Computed values

Compound & Space group & Theory & ρλ product along the least favorable axis [×10⁻¹⁶ Ω m²] \\
\hline
Ti$_{5}$Rh & Cmmm, orthorhombic & r²SCAN & 20.5 \\
La$_{2}$Pt$_{3}$GeSi$_{4}$ & P-4m2, tetragonal & r²SCAN & 38.1 \\
CaPd$_{3}$Ga$_{2}$ & P6/mmm, hexagonal & r²SCAN & 60.2 \\
ordered Hf$_{0.5}$Zr$_{1.5}$Ag & P4mm, tetragonal & r²SCAN & 19.9 \\
Y$_{3}$AlN & Cmcm, orthorhombic & r²SCAN & 198 \\
ZrCu$_{6}$In$_{6}$ & Immm, orthorhombic & r²SCAN & 20.1 \\
Mg4Ag2Al & R-3m & r²SCAN & 13.4 \\
Ti$_{2}$Cu & I4/mmm, tetragonal & r²SCAN & 22.9 \\